Computed values

crystal & case & functional & remark & result \\
\hline
α-quartz SiO2(0001) with 9.7 geminal silanols per nm² & ordered monolayer of the aminosilane C16H37NSi (O-H* + R-SiMe2(NMe2) → O-SiMe2R* + HNMe2, R = dodecyl) & BEEF-vdW on rev-vdW-DF2 geometries & this kind of calculation missed its lab check & packing density with the lowest energy per molecule (out of 1.95, 2.44 and 3.25) 1.95 molecules/nm² \\
tetragonal P42/nmc Hf0.5Zr0.5O2 with Gd substituting 3.12% of the cation sites and F substituting 1.56% of the anion sites & σ = 0, single SQS configuration, Zr16Hf15GdO63F & r2SCAN+rVV10 & - & effective coordination number of O 3.3; mean bond length of O 2.149 Å; effective coordination number of F 3.3; mean bond length of F 2.267 Å \\
H-terminated Si(110) (apart from the reaction site) & band of the rock of PH2 bonded to Si (one mode per cell) at the reacting site after the step PH3(g) → PH2* + H* (at two bonded surface atoms (bare Si and bare Si)), 1.3 nm² surface cell & GGA-PBEsol & not checked against measurements; the product may have lower forms; rough, from few k-points & infrared intensity (per cell, summed over both in-plane directions) 78 km/mol \\
aqueous conversion of [Ce(C2H4NO2)(OH)(H2O)5]⁺ (distorted dodecahedral, doublet, ligand bound by 1 amine N and 1 carboxyl O) to [Ce(C2H4NO2)(OH)(H2O)3]⁺ (octahedral, doublet, ligand bound by 1 amine N and 1 carboxyl O) & balanced by liquid water; ligand, in any protonation state: glycinate & r2SCAN-D4/SMD//B3LYP-D4 with no outer waters & not checked against measurements; Ce's f orbital was held fixed, which can move it by several kJ/mol & standard Gibbs energy change at 25 °C 7.2 kJ/mol \\
the gas-phase dissociative electron attachment e⁻ + TeS2 → TeS⁻ + S & - & ωB97M-V//ωB97X-D3(BJ) & not checked against measurements & thermochemical threshold energy at 0 K 0.38 eV \\
adsorbate-free Co(0001) & surface Co atom (bonded to 9 Co, and to N of the adsorbate; level with the adsorbate-free surface's top heavy atom) beside intact adsorbed pyrrole, coverage 1.19 × 10¹⁴ cm⁻² & r2SCAN ΔSCF on r2SCAN+rVV10 geometries & its lab check passed, but had no case like this; about the mean of a spin-split line & core-level Co 2p3/2 binding-energy shift (relative to the substrate's own line) -0.03 eV; initial-state part of the Co 2p3/2 shift (relative to the substrate's own line) -0.05 eV; final-state (screening) part of the Co 2p3/2 shift (relative to the substrate's own line) 0.02 eV \\
atomic H adsorbed on Ir(111) precovered with 1.9 acac per nm² & 1.61 nm² cell, acac: acetylacetonate & RPBE//rev-vdW-DF2 & the same calculation in rev-vdW-DF2 missed its lab check on clean surfaces & formation energy (against H2(g)) -0.36 eV \\
Σ9 (114)[1-10] symmetric tilt grain boundary in rock-salt ZrN & - & r2SCAN + Landauer transport & this method missed its lab check on pure metals' clean boundaries; may not be converged & specific resistance 3.13 fΩ m²; mean electron reflection probability 77.4 %; Landauer conductance per area 0.2472 ×10¹⁵ S/m² \\
clean (111) surface of rhodium & etch step CHF3(g) → CHF2 (on 1 Rh) + F (on 1 Rh) (CHF3 breaking its C-F bond), 0.99 nm² supercell & transition-state theory on RPBE//r2SCAN+rVV10 & not checked against measurements; a lower path may exist; its electronic state is in doubt; r2SCAN+rVV10's magnetism here may be an artefact & log10 of the rate of crossing the barrier in s⁻¹ (from the gas at 1 Torr, per free site, 25 °C) -33.5; log10 of the rate of crossing the barrier in s⁻¹ (from the gas at 1 Torr, per free site, 250 °C) -17.6; log10 of the rate of crossing the barrier in s⁻¹ (from the gas at 1 Torr, per free site, 600 °C) -8.8 \\
isolated neutral Cl–Os atom pair & lowest state identified, spin-unrestricted SCF & scalar-relativistic r2SCAN & - & expectation value of S² (1.3 Å apart) 0.76; expectation value of S² (1.4 Å apart) 0.77; expectation value of S² (1.5 Å apart) 3.78; expectation value of S² (1.6 Å apart) 3.78; expectation value of S² (1.8 Å apart) 3.78; expectation value of S² (2 Å apart) 3.79 \\
AlN(0001), with three F for every four top Al atoms & Cl atom (bonded to Hf, and to Al of the surface; one of 2 alike) of intact adsorbed HfCl4, coverage 1.00 per nm² & r2SCAN ΔSCF on r2SCAN+rVV10 geometries & its lab check passed, but had no case like this; the slab has an unscreened polarization field; the slab's own field lowers the top's lines by roughly 0.55 eV against the substrate's; a bond of the surface opens & core-level Cl 2p3/2 binding energy (from the vacuum level of the adsorbate-free surface, calibrated to one measured line) 205.64 eV \\
H atom transfer from adsorbed CH3CH2CH to the Si-terminated Mo3Si(110) surface, leaving CH3CH2C* & - & rev-vdW-DF2 & not checked against measurements & reaction energy (each species adsorbed separately) 0.22 eV \\
bare Cu(111) & ordered monolayer of the thiol C18H38S (R-SH → RS* + ½ H2, R = octadecyl), 5.21 molecules per nm², 2 per cell & rev-vdW-DF2 & without the metal adatoms that real thiolates bind & number of gauche bonds in the tails 0 per cell; mean number of bonds to the surface 3 per molecule; mean bond length from the molecule's S to the surface's Cu 2.40 Å \\
acetylacetone (enol) adsorbed on bare anatase TiO2(101) & coverage 0.86 per nm², intact & ωB97M-V//r2SCAN+rVV10 & - & adsorption energy (negative if bound) -1.35 eV \\
(21-30)-oriented 180° domain wall in AlP with the wurtzite structure & IDB*-type boundary kinked every 2½ cells, advancing by displacement of its kinks, biaxially strained by +3% in the plane normal to the polar axis & GGA-PBEsol & not checked against measurements & wall energy 178.3 mJ/m²; barrier for the whole wall to move one step 127.9 mJ/m²; change in polarization across the wall 172.6 μC/cm² \\
ZnMe2 adsorbed on bare W(110) & molecular adsorption, coverage 0.88 nm⁻² & vdW-DF2 & at best metastable, as a reacted form is lower in r2SCAN+rVV10 & shortest bond from adsorbate Zn to surface W 2.71 Å \\